First-principles data

According to DFT-r2SCAN, NiMoB$_{2}$ (P2$_{1}$/m) has a ⟨q$_{Bader}$⟩(Mo) of 1.00 e, a ⟨q$_{Bader}$⟩(Ni) of -0.13 e and a ⟨q$_{Bader}$⟩(B) of -0.43 e.

According to DFT-r2SCAN, MgP3O9 (Cc) has a ⟨q$_{Bader}$⟩(Mg) of 1.80 e, a ⟨q$_{Bader}$⟩(P) of 3.89 e and a ⟨q$_{Bader}$⟩(O) of -1.50 e.

At the DFT-r2SCAN level, Al$_{4}$Pd$_{2}$La$_{3}$ (C2/m) shows a ⟨q$_{Bader}$⟩(La) of 1.26 e, a ⟨q$_{Bader}$⟩(Pd) of -2.19 e and a ⟨q$_{Bader}$⟩(Al) of 0.15 e.

According to DFT-r2SCAN, Ga$_{3}$Rh$_{4}$V (P4/mmm) has a ⟨q$_{Bader}$⟩(V) of 1.16 e, a ⟨q$_{Bader}$⟩(Rh) of -0.74 e and a ⟨q$_{Bader}$⟩(Ga) of 0.60 e.